Simulation summary

protonolysis channel of the gas-phase Ti(CH$_{3}$)Cl$_{3}$ + (CH$_{3}$)$_{3}$CNH$_{2}$ reaction leading to Ti((CH$_{3}$)$_{3}$CNH)Cl$_{3}$ + CH$_{4}$
functional: ωB97M-V//ωB97X-D3(BJ)
Eckart κ(T) for the highest transition state at T = 100 °C: 8.4
Eckart κ(T) for the highest transition state at T = 200 °C: 3.2
Eckart κ(T) for the highest transition state at T = 300 °C: 2.1
Eckart κ(T) for the highest transition state at T = 400 °C: 1.7

the gas-phase protolysis Si(CH3)3(OH) + H2O → Si(CH3)2(OH)2 + CH4
functional: ωB97M-V//ωB97X-D3(BJ)
Eckart κ(T) for the highest transition state at T = 100 °C: 4
Eckart κ(T) for the highest transition state at T = 200 °C: 2.2
Eckart κ(T) for the highest transition state at T = 300 °C: 1.7
Eckart κ(T) for the highest transition state at T = 400 °C: 1.4

AlF$_{3}$ + BBr$_{3}$ → AlBrF$_{2}$ + BBr$_{2}$F (gas-phase ligand exchange)
functional: ωB97M-V//ωB97X-D3(BJ)
Eckart κ(T) for the highest transition state at T = 100 °C: 1
Eckart κ(T) for the highest transition state at T = 200 °C: 1
Eckart κ(T) for the highest transition state at T = 300 °C: 1
Eckart κ(T) for the highest transition state at T = 400 °C: 1

gas-phase silylation Ti(CH3)2Cp2 + SiH4 → Ti(SiH3)(CH3)Cp2 + CH4
functional: ωB97M-V//ωB97X-D3(BJ)
Eckart κ(T) for the highest transition state at T = 100 °C: 1.4
Eckart κ(T) for the highest transition state at T = 200 °C: 1.2
Eckart κ(T) for the highest transition state at T = 300 °C: 1.2
Eckart κ(T) for the highest transition state at T = 400 °C: 1.1